Simulation summary

Ba2Sn3O8 in C2/m, -1.5% biaxial strain in the (001) plane
functional: PBEsol
remark: without LO-TO splitting
highest zone-center phonon: 596 cm-1